Computed values

Task: estimate the r²SCAN result for CoSn2Y (space group P2_1/m).
Answer: D_calc 7.24 g cm⁻³, atomization energy per atom 4.23 eV/atom and total DOS at the Fermi energy 0.297 per eV per atom

Task: estimate the r²SCAN result for Ca9Ge12In10O48 (space group F222).
Answer: D_calc 5.27 g cm⁻³, signed distance to the hull of all other phases (positive above) 26 meV/atom and atomization energy per atom 5.11 eV/atom

In experiments on HgSe (F-43m), the cohesive energy is 344 kJ/mol (heats of formation). In experiments on HgSe (cubic, F-43m), the density is 8.26 g/cm³.
Q: What does r²SCAN+rVV10 give for HgSe (space group Pm-3n)?
A: The D_calc is 6.41 g cm⁻³, the signed distance to the hull of all other phases (positive above) is 151 meV/atom, the atomization energy per atom is 1.82 eV/atom and the total DOS at the Fermi energy is 0.01 per eV per atom.

Q: What does r²SCAN+rVV10 give for Li2Sn2Sr2Te5 (space group P-3m1)?
A: The D_calc is 5.12 g cm⁻³, the signed distance to the hull of all other phases (positive above) is 29 meV/atom and the atomization energy per atom is 3.55 eV/atom.

Task: estimate the r²SCAN+rVV10 result for olivine-type CaGaO4Y.
Answer: D_calc 4.47 g cm⁻³, signed distance to the hull of all other phases (positive above) -1 meV/atom and atomization energy per atom 6.14 eV/atom

Task: estimate the r²SCAN+rVV10 result for BaCdTe4Th (space group Ama2).
Answer: D_calc 6.28 g cm⁻³, signed distance to the hull of all other phases (positive above) 157 meV/atom and atomization energy per atom 4.07 eV/atom

Task: estimate the r²SCAN result for BLiSi (space group P6_3mc).
Answer: D_calc 2.45 g cm⁻³, signed distance to the hull of all other phases (positive above) 110 meV/atom and atomization energy per atom 4.25 eV/atom

Q: What does r²SCAN+rVV10 give for F24MoP7Pt2 (space group R3m)?
A: The D_calc is 3.74 g cm⁻³, the signed distance to the hull of all other phases (positive above) is 97 meV/atom and the atomization energy per atom is 4.27 eV/atom.

Task: estimate the r²SCAN result for Al3IrRe (space group P3m1).
Answer: D_calc 9.60 g cm⁻³, signed distance to the hull of all other phases (positive above) 324 meV/atom, atomization energy per atom 5.41 eV/atom and total DOS at the Fermi energy 0.61 per eV per atom

As measured, PbBi4S7 (orthorhombic) has a density of 6.97 g/cm³.
Q: What does r²SCAN+rVV10 give for PbBi4S7 (space group P-3m1)?
A: The D_calc is 6.71 g cm⁻³, the signed distance to the hull of all other phases (positive above) is 30 meV/atom and the atomization energy per atom is 3.36 eV/atom.

Task: estimate the r²SCAN+rVV10 result for NaS3Tl (space group P-1).
Answer: D_calc 4.44 g cm⁻³, signed distance to the hull of all other phases (positive above) 42 meV/atom and atomization energy per atom 3.05 eV/atom

Task: estimate the r²SCAN+rVV10 result for As3B5S3 (space group Pna2_1).
Answer: D_calc 4.06 g cm⁻³, signed distance to the hull of all other phases (positive above) 62 meV/atom and atomization energy per atom 4.79 eV/atom